Computed values

We ran rVV10 on S4Se4Sn2TiZr (#12) (remark: without LO-TO splitting) and found that its highest-frequency Γ mode without LO–TO splitting is 297 cm⁻¹. When CsFH2Sr (#123) (lattice parameters set to CsCaH2F values) is calculated with r2SCAN meta-GGA (remark: without LO-TO splitting), the highest-frequency Γ mode without LO–TO splitting is 1312 cm⁻¹. We ran DFT (PBEsol) on Al2SiTe (#122) (shear strain of +2.25% between the [001] and [100] directions) (remark: without LO-TO splitting) and found that its highest-frequency Γ mode without LO–TO splitting is 464 cm⁻¹. We ran DFT (PBEsol) on ordered Mg0.25Zn0.75Te (#215) (ε_biax = -3% in the (110) plane) (remark: without LO-TO splitting) and found that its highest-frequency Γ mode without LO–TO splitting is 282 cm⁻¹. When Cd3Hg4Se2Te5 (#160) is calculated with r2SCAN meta-GGA (remark: without LO-TO splitting), the highest-frequency Γ mode without LO–TO splitting is 178 cm⁻¹. When the lithium yttrium palladium germanide LiYPdGe (#216) is calculated with SevenNet-0 (machine-learned potential) (remark: without LO-TO splitting), the highest-frequency Γ mode without LO–TO splitting is 335 cm⁻¹. When the beryllium mercury sulfide BeHgS2 (#26) is calculated with r2SCAN meta-GGA (remark: without LO-TO splitting), the highest-frequency Γ mode without LO–TO splitting is 569 cm⁻¹. We ran HSE06 hybrid DFT on the cesium strontium fluoride Cs2SrF4 (#139) (pressure: 1 GPa) (remark: without LO-TO splitting) and found that its highest-frequency Γ mode without LO–TO splitting is 370 cm⁻¹. We ran PET-OMat-S (machine-learned potential) on ordered In0.25Ga0.75P (#6) (pressure: 6 GPa) (remark: without LO-TO splitting) and found that its highest-frequency Γ mode without LO–TO splitting is 402 cm⁻¹. When the indium gallium phosphide InGa6P7 (#160) is calculated with MACE-MPA-0 (machine-learned potential) (remark: without LO-TO splitting), the highest-frequency Γ mode without LO–TO splitting is 365 cm⁻¹. When the magnesium hafnium antimonide MgHfSb (#129) is calculated with DFT (PBEsol) (remark: without LO-TO splitting), the highest-frequency Γ mode without LO–TO splitting is 253 cm⁻¹. When Mg3ZnTe4 (P-43m) (+4.5% biaxial strain in the (111) plane, other dimensions held) is calculated with DFT (PBEsol) (remark: without LO-TO splitting), the highest-frequency Γ mode without LO–TO splitting is 246 cm⁻¹.